Simulation summary

MnSe (manganese(II) selenide) [P4/nmm], In at the Mn position, 1 in 16 | rVV10 | lattice constant a: 4.083 Å | lattice constant c: 5.474 Å | mean distance from the doped site to its 4 nearest neighbours: 2.705 Å | change in volume per atom: 1.770 %
CuFe2Pd6 [Fmmm] | optB88-vdW | density of states within about 0.2 eV of the Fermi level: 0.816 states/eV per atom | spin polarisation near the Fermi level: -65.38 % | largest spin moment on one atom: 3.204 μB